O at an interstitial site (Oᵢ) in GaN (charge -2, C3v symmetry, local vibrational mode: the 3rd highest of 3 found about its light atoms, degenerate, in a phonon gap) was studied in HSE06 at r²SCAN's lattice (remark: its lab check passed, but had no case like this), where its harm. freq. equals 419 cm⁻¹.

O interstitial in low-density amorphous InGaZnO₄ (4.75 g/cm³) (at a site where it rests at charge 0 as a peroxide ion, with O bonded to Ga at 1.90 Å, In at 2.28 Å, and O bonded to Zn at 2.15 Å, In at 2.25 Å, In at 2.26 Å) was studied in HISS (remark: a learned potential made the glass; not checked against measurements, and a related check on crystals missed; a single hole may be bound too weakly; one site in one model; includes a lasting rearrangement of the glass; a lower form of another sort isn't counted), where its (0/-) acceptor level below the conduction band equals 0.88 eV, its (-/2-) double acceptor level below the conduction band equals 2.30 eV and its (-/2-) double acceptor level above the valence band equals 1.16 eV.

Within LAK on r²SCAN geometries, a hydroxyl's H at interstitial H (charge +1) in a-In–Ga–Zn–O with cation ratio In:Ga:Zn = 5:1:6 (remark: such values missed their lab check, which had only other elements; a learned potential made the glass; some sites aren't minima in HSE06; some sites include a lasting rearrangement of the glass) is found to have a ²H C_Q magnitude (mean of 30 sites) of 0.238 MHz, a smallest absolute ²H quadrupole coupling constant C_Q among 30 sites of 0.122 MHz, a ²H quadrupole coupling e²qQ/h (C_Q), largest magnitude among 30 sites of 0.305 MHz, a ²H NQCC (C_Q) magnitude scatter (1σ, N = 30 sites) of 0.053 MHz, an average absolute value of C_Q(²H) across the 11 O–H sites whose O has 2 In and 1 Zn bonded neighbors of 0.241 MHz and a size of the quadrupole coupling C_Q of ²H, mean over the 7 sites where its O is bonded to 3 In of 0.239 MHz.

Within HSE06 at r²SCAN's lattice, the vacancy–Si complex (V_Ga–Si_Ga) in beta-Ga₂O₃ (q = -2, 4-fold coordinated Ga site, Ci symmetry (nearly C2h)) is found to have a ⟨d(Si–O)⟩ over 2 O neighbors of the defect Si of 1.743 angstrom.

Within HSE06, the Si–N complex (Si_La–N_O) in hexagonal La₂O₃ (space group P3̄m1, No. 164) (lowest-energy structure taken separately for each charge) (remark: not checked against measurements) is found to have a (2+/0) transition level above the valence band of 2.07 eV, a pressure coefficient of the (+2/0) transition level relative to the valence band maximum of 2 meV/GPa and a d[E_C − ε(+2/0)]/dP of 3 meV/GPa.

Within HSE06, C incorporated on the Al sublattice (C_Al) in α-Al₂O₃ (spin magnetic moments of 1 and 0 μB in charge states 0 and -1, respectively) (remark: it has rearranged away from the named sites; such energies were too low in their lab check) is found to have a photon energy of vertical emission on electron capture at charge 0, if radiative of 0.45 eV, a vertical photoionisation energy for electron release from charge state -1 of 5.82 eV, a vertical emission energy for recombination of a valence band hole with the defect in charge state -1 of 2.30 eV and a vertical photoionization energy for hole emission from charge state 0 of 7.66 eV.

The H–C complex (Hᵢ–C_O) in ordered Hf₀.₅Zr₀.₅O₂ (space group Pc, No. 7) (O site, 1 Hf + 2 Zr neighbours at a mean 2.11 Å, net moment 0 μB at charge +3 and 1 μB at charge +2, metastable form at charge +2) was studied in HISS (remark: it has rearranged away from the named sites; one charge is never the lowest (negative U); the carrier changes its orbital on the way; from an extrapolated curve; such barriers missed their lab check, and real ones can be far lower), where its classical barrier for electron capture at charge state +3 (configuration-coordinate diagram) equals 0.00 eV.

Within optB88-vdW//rev-vdW-DF2, the surface reaction AlH₂(ads) + NiCl₂(ads) → AlH₂Cl(ads) + NiCl(ads) on Al-terminated NiAl(100) (remark: this method puts whole depositions too far uphill) is found to have a reaction energy for separately adsorbed reactants and products of 0.03 eV.

Within LAK ΔSCF on r²SCAN geometries, a Zn atom (neighbours O at 1.86, 1.87, 2.11 and 2.42 Å; nearest metal Ga at 2.81 Å; 2.44 Å from the defect) at an O vacancy (charge +2; the missing O was bonded to 2 Ga and 1 Zn; nearest metals Ga at 1.8 Å, Zn at 2.4 Å, Ga at 2.5 Å, Ga at 3.2 Å and Ga at 3.5 Å) in a-GaZnO (Ga:Zn = 5:1) (remark: not checked against measurements; a learned potential made the glass; without the cell's charged background, about 0.2 eV higher per unit of positive charge) is found to have a Zn 2p core-level binding energy shift relative to the Zn average in the defect-free film of 0.87 eV.

An O atom (bonded to 3 In and 1 Zn; 3.15 Å from the defect) at an O vacancy (charge 0; the missing O was bonded to 3 In; nearest metals In at 1.6 Å, In at 2.0 Å, In at 2.1 Å, Zn at 3.6 Å and Zn at 3.6 Å) in a-InZnO (In:Zn = 2:1) was studied in HSE06 on r²SCAN geometries (remark: such values missed their lab check; a learned potential made the glass), where its ¹⁷O quadrupole coupling C_Q (eQV_zz/h) equals 3.77 MHz.

Within binary-encounter-Bethe (BEB) theory on G0W0 levels//ωB97X-D3(BJ), gaseous SnCpMe3 (name: (cyclopentadienyl)trimethyltin) (remark: not checked against measurements) is found to have an electron energy at the ionization cross section maximum of 68 eV.

The reaction O-WF5* + MeNH2 → O-WF4(NHMe)* + HF (co-reactant's ligand exchange; following O-H* + WF6 → O-WF5* + HF; the grafted W is bonded to one O of the surface) on α-cristobalite SiO2(101) with 4.9 single silanols per nm² (1.63 nm² cell) was studied in HSE06-D3(BJ)//r²SCAN+rVV10 (remark: not checked against measurements), where its E(pre-reaction complex) − E(surface) − E(gas-phase reactant) equals -0.95 eV, its energy of reaction ΔE_r (reactants and products both separated) equals -0.11 eV, its reaction energy from isolated reactants to adsorbed products (before desorption) equals -0.55 eV and its ΔE_des (gaseous product) equals 0.44 eV.

Within PBEsol on r²SCAN geometries, Ge migration by the vacancy mechanism in WSi2 (space group I4/mmm) (on Si's site, paired with a vacancy of Si) (remark: not checked against measurements; may not be converged with the cell's size) is found to have a solute–vacancy binding energy (positive = attractive) of 0.19 eV.

[Fe(C₉H₆NO)(H₂O)₄]²⁺(aq) (octahedral, sextet, ligand bound by 1 phenolic O and 1 ring N; ligand, in any protonation state: 8-hydroxyquinolinate) was studied in ωB97M-V/SMD//B3LYP-D4 with 12 explicit outer waters (remark: a ligand is largely a radical, so the oxidation state is only formal), where its total intrinsic atomic orbital (IAO) charge on the outer waters equals 0.53 e.

Within r²SCAN+rVV10, a shorted capacitor of wurtzite AlN (0001) between Pt(111) electrodes (8 cation planes thick, fcc Pt strained to fit the film, abrupt single-domain model, with 1/3 H added for each outermost cation at its top interface, polarized toward the top interface, at the interface that the polarization points toward) (remark: not checked against measurements; an electrode reconstructed) is found to have an out-of-plane separation Δz between the film's outermost cations and the electrode's terminating plane of 2.40 angstrom, an intralayer buckling of the electrode's 1st layer of 0.15 angstrom, an electrode Bader charge (half nearest the interface) of -6.55 e/nm², an average Bader charge of the film's outermost H atoms of -0.06 e, an average Bader charge of the film's outermost N atoms of -2.36 e and a largest outward offset of the film's H from its terminal cation layer of 1.60 angstrom.

Within HSE06-D3(BJ)//r²SCAN+rVV10, the etch step Br2(g) → Br (held as an anion, near the surface but with no covalent bond to it) + Br (on the site's own Ge and its neighbour Ge), with the surface's Ge-Ge parted (the first reaction of Br2 near the Ge-Ge back bond of (*Ge)(*GeH)2GeBr) on Ge(110), with one H on each top Ge atom (1.36 nm² cell) (remark: r2SCAN+rVV10 missed its lab check on barriers; a lower path may exist; another bond may react more easily) is found to have an activation energy from the adsorbed state of 0.91 eV, an E_TS − E_separated reactants of 0.48 eV, a reverse barrier of 0.25 eV and an overall energy barrier (largest energy rise from any state to any later state) of 0.91 eV.

solid Zr(C12H24N3)2Cl2 (C12H24N3 has SMILES CC(C)N=C([N-]C(C)C)N1CCCCC1) (molecular crystal, P1̄ symmetry, primitive-cell Z = 2, hypothetical structure with the Ti analogue as template) was studied in PBE0-D4//rev-vdW-DF2 (remark: the same calculation in rev-vdW-DF2 missed its lab check on differences between like compounds), where its static energy of sublimation ΔE_sub, phonons and molecular vibrations excluded equals 150.3 kJ mol⁻¹, its sublimation enthalpy at 298 K, estimated as the static lattice energy magnitude minus 2RT equals 145.3 kJ mol⁻¹ and its D4 dispersion contribution to the static sublimation energy equals 158.8 kJ mol⁻¹.

HI adsorbed on Ru(0001) precovered with 2,3-dimethylbutadiene at 1.3 molecules per nm² (1.59 nm² cell, dmbd: 2,3-dimethylbutadiene) was studied in optB88-vdW//rev-vdW-DF2 (remark: the same calculation in rev-vdW-DF2 missed its lab check on clean surfaces; an adsorbed state may be short-lived; the clean surface's cell may differ in width), where its adsorption energy difference from the bare surface (positive if weaker) equals 0.00 eV.

A freestanding 1.8 nm thick membrane with (101̄0) surface orientation, made of Ni₂Al₃ (space group P3̄m1, No. 164) (16-atomic-layer slab, Al termination on both surfaces, 300 K, current ∥ [0001]) was studied in r²SCAN (remark: not checked against measurements), where its ballistic Landauer conductance per width equals 7.81 G₀/nm, its ballistic conductance normalised to cross-sectional area equals 0.336 ×10¹⁵ S/m², its specific ballistic conductance (G/A) divided by its bulk value equals 0.786 and its CRTA conductivity divided by the bulk value at identical τ equals 0.638.

A Ga atom (bonded to 5 O; 3.12 Å from the defect) at interstitial H (charge -1; as a hydroxyl; nearest metals Ga at 2.5 Å, In at 2.7 Å, Ga at 3.1 Å, In at 3.2 Å and Ga at 3.2 Å) in a-InGaO (In:Ga = 1:2) was studied in LAK on r²SCAN geometries (remark: such values missed their lab check; a learned potential made the glass; the structure isn't a minimum in HSE06; metals trap two of the electrons, and in HSE06 such forms are almost never as stable as charge +1; includes a lasting rearrangement of the glass), where its NQCC C_Q for Ga-71 equals 14.0 MHz.

Within rev-vdW-DF2, a single Fe adatom on bare TaC(100) (remark: the same calculation in r2SCAN+rVV10 missed its lab check on metal adatoms) is found to have an energy change on adsorbing an isolated atom on the surface (negative if bound) of -3.268 eV.

Within transition-state theory with Eckart tunneling on CCSD(T)//ωB97X-D3(BJ), the gas-phase protolysis SiHCl2F + HF → SiCl2F2 + H2 (remark: the same calculation in ωB97M-V missed its lab check on rates) is found to have a log10 k at 100 °C (high-pressure limit, k in cm³ molecule⁻¹ s⁻¹) of -33.7, a log10 k at 200 °C (high-pressure limit, k in cm³ molecule⁻¹ s⁻¹) of -29.4, a log10 k at 300 °C (high-pressure limit, k in cm³ molecule⁻¹ s⁻¹) of -26.6 and a log10 k at 400 °C (high-pressure limit, k in cm³ molecule⁻¹ s⁻¹) of -24.6.

A surface Si atom (bonded to Si and 4 Ti, and to 2 C and Co of the adsorbate; level with the adsorbate-free surface's top heavy atom) beside intact adsorbed dicobalt hexacarbonyl tert-butylacetylene on clean (001) face of TiSi₂ in the C54 structure (at a coverage of 0.64/nm²) was studied in PBEsol ΔSCF on r²SCAN+rVV10 geometries (remark: its lab check passed, but had no case like this; the thin slab distorts; the surface is metastable, as it has a lower form; partly dissociated, with a bond stretched by over 18%), where its Si 2p3/2 binding energy (referenced to the Fermi level, calibrated to one measured line) equals 99.81 eV and its Si 2p3/2 chemical shift referenced to the substrate's own Si 2p3/2 line equals 0.65 eV.

gaseous Ni(EtCp)H (name: (ethylcyclopentadienyl)hydridonickel) was studied in binary-encounter-Bethe (BEB) theory on G0W0 levels//ωB97X-D3(BJ) (remark: not checked against measurements), where its σ_ion (total, electron impact, 70 eV) equals 20.6 Å², its σ_ion (total, electron impact, 100 eV) equals 20.5 Å², its σ_ion (total, electron impact, 200 eV) equals 17.1 Å², its σ_ion (total, electron impact, 500 eV) equals 10.6 Å² and its σ_ion (total, electron impact, 1000 eV) equals 6.57 Å².

The Te–B complex (Te_Si–B_Si) in Si (spin magnetic moments of 0 and 1 μB in charge states +1 and 0, respectively) was studied in HISS (remark: depends on the cell's size), where its ΔQ in the one-dimensional configuration coordinate diagram (+1/0) equals 0.34 amu^½ Å and its max. atomic displacement, +1/0 equals 0.03 angstrom.

Within r²SCAN+rVV10 on rev-vdW-DF2 geometries, an ordered monolayer of the alcohol C8H18O (R-OH → RO* + H*, R = octyl, H* on a surface anion) on clean (1̄11) surface of monoclinic ZrO₂ (remark: this kind of calculation missed its lab check; at one density or more, protons moved, so the layer isn't quite the equation's product) is found to have a most favorable packing density by energy per molecule (2.25 or 4.51) of 2.25 molecules/nm².

interstitial H in amorphous Sn-Zn oxide (Sn:Zn = 1:1) (Fermi level at the conduction band minimum, against ½H2) was studied in HSE06 (remark: a learned potential made the glass; not checked against measurements), where its σ(E_f) at the most stable site across samples, q = +1 equals 0.10 eV and its σ(E_f) across samples (lowest-energy site, q = -1, only the hydride for q = -1) equals 0.17 eV.

A Si atom (bonded to 2 Si at 2.36 to 2.48 Å and 1 Ge at 2.39 Å; 2.1 Å from the defect's centre; 6.3 Å into the Si0.5Ge0.5 from the interface) at a Si vacancy (charge 0; 7.7 Å into the Si0.5Ge0.5 from the interface) in a stack of pseudomorphic Si0.5Ge0.5 on Si(001) was studied in r²SCAN ΔSCF on HSE06 geometries (remark: atoms' shifts narrowly missed their lab check; one small model of the interface; the frozen core made Si's shifts 12% too large in test molecules), where its Si 2p core-level shift (CLS) referenced to the same atom in the defect-free cell equals 0.01 eV.

Solute Ga atoms in NbC (space group Fm3̄m, No. 225) (chemical-potential range limited by precipitation of the pure elements or by vacancies forming spontaneously, without other compounds as competing phases) was studied in optB86b-vdW on r²SCAN geometries (remark: not checked against measurements; this route is in doubt), where its equilibrium E_a for interstitial diffusion from the ground-state site, Nb-rich equals 7.34 eV and its equilibrium E_a for interstitial diffusion from the ground-state site, C-rich equals 7.46 eV.

Within LC-ωPBE-D3(BJ)/SMD//B3LYP-D4, the aqueous cleavage of the Ge-Ge bond of Ge(OH)2F-GeH3 (a cluster model of germanium) by HF2⁻ (3 further explicit waters, etchant at 1 mol/L, associative path) (remark: this method missed its lab check; B3LYP-D4 and ωB97M-V disagree, so the saddle may be misplaced; ωB97M-V's barriers for Ge and SiGe are far above those from measured etch rates) is found to have an effective activation Gibbs energy at 25 °C (maximum rise above the lowest preceding minimum, reactants included) of 155.5 kJ mol⁻¹ and a log10 of the pseudo-first-order Eyring rate constant per bond in s⁻¹ at 25 °C and 1 mol/L etchant of -14.5.

A Ge atom (in Cl3Ge; bonded to 3 Cl, and to O of the surface) of reacted GeCl4 (split into Cl3Ge (on O) and Cl (on Hf)) on amorphous HfO₂ surface with OH at an areal density of 6.7 nm⁻² (at a coverage of 0.84/nm²) was studied in r²SCAN ΔSCF on r²SCAN+rVV10 geometries (remark: not checked against measurements; one small patch, and a learned potential made the glass; a 3p hole stands in for the 3d one; other products may be lower), where its Ge 3d5/2 CLS relative to Ge coordinated to 4 Cl in an isolated GeCl₄ molecule equals -2.12 eV, its initial-state Ge 3d5/2 chemical shift referenced to Ge bonded to 4 Cl atoms in the free GeCl₄ molecule equals -1.20 eV and its final-state relaxation contribution to the Ge 3d5/2 chemical shift from germanium bonded to 4 chlorine atoms in the free GeCl₄ molecule equals -0.92 eV.

Within HSE06, the Zn–Al complex (Zn_In–Al_In) in cubic In₂O₃ (charge 0, spin 1/2, on the In site with 6 O at a mean 2.18 Å and the In site with 6 O at a mean 2.19 Å, about C1 symmetry, nucleus: In with 6 O at 2.13 to 2.35 Å, 2.35 Å from the atom with the most spin) (remark: a lower, rearranged state exists) is found to have an indium-115 quadrupole coupling constant eQV_zz/h of 193 MHz, an electric field gradient asymmetry parameter of 0.83, an atomic spin population (Voronoi partitioning) of -0.005 electrons, an atomic s spin population ρ_s (PAW sphere) of -0.002 electrons, a p contribution to the site's PAW-sphere spin magnetisation of -0.004 electrons and a d-orbital spin population in the atom's PAW sphere of -0.001 electrons.